Computed values

compound  case  method  remark  longitudinal sound speed along c at open circuit [km/s]
wurtzite-structure ZnO with 8.33% of its cation sites occupied by Cd  (0001) film, -2% epitaxial strain, one Zn44Cd4O48 SQS supercell  r2SCAN meta-GGA  not checked against measurements  6.63